Simulation summary

## NO(ads) layer on TiSi(210) (Si-term., b < c < a), 0.97 nm² cell
r²SCAN+rVV10//rev-vdW-DF2 results
remark: not checked against measurements; at best metastable in rev-vdW-DF2; may be too high, as it was run without spin
average adsorption energy per adsorbate at a coverage of 5.1 nm⁻² (negative if bound): -2.96 eV
average adsorption energy per adsorbate at a coverage of 6.2 nm⁻² (negative if bound): -2.81 eV

## an adlayer of vtms on Al-terminated θ-CuAl2(001), 1.46 nm² cell, vtms: vinyltrimethylsilane, SiC5H12
r²SCAN+rVV10//rev-vdW-DF2 results
remark: not checked against measurements; the surface itself rearranges; a forced packing, past saturation
average adsorption energy per adsorbate at a coverage of 3.4 nm⁻² (negative if bound): -1.19 eV
average adsorption energy per adsorbate at a coverage of 4.1 nm⁻² (negative if bound): -0.64 eV
average adsorption energy per adsorbate at a coverage of 5.5 nm⁻² (negative if bound): 1.77 eV

## NO on Si-terminated t-WSi$_2$(112), 1.24 nm² cell
r²SCAN+rVV10//rev-vdW-DF2 results
remark: not checked against measurements; the surface itself rearranges
average adsorption energy per adsorbate at a coverage of 3.2 nm⁻² (negative if bound): -2.88 eV
average adsorption energy per adsorbate at a coverage of 4.8 nm⁻² (negative if bound): -2.88 eV

## NO/Ru(10$\bar{1}$1), 0.93 nm² cell
optB88-vdW//rev-vdW-DF2 results
remark: a forced packing, past saturation
average adsorption energy per adsorbate at a coverage of 16.2 nm⁻² (negative if bound): -2.03 eV